Simulation summary

Calculations on Pt3ZnSb2 (space group Cmcm) with r2SCAN yield an a of 12.06 Å, a b of 7.009 Å, a unit-cell parameter c of 5.498 Å, a theoretical density of 12.78 g cm⁻³, an average nearest-neighbor distance ⟨d_NN⟩ of 2.666 Å and a Sb–neighbour distance averaged over the 6 closest atoms of 2.719 Å.
With r²SCAN+D3(BJ), we obtain for a boron atom occupying a selenium lattice site (site 1 of 2) in GaSe (space group P-6m2) (substituted fraction x = 1/16) an a of 3.769 Å, a unit-cell parameter c of 15.60 Å, an average nearest-neighbor distance at the 3-coordinate dopant site of 2.035 Å and a ΔV_atom/V_atom of -2.252 %.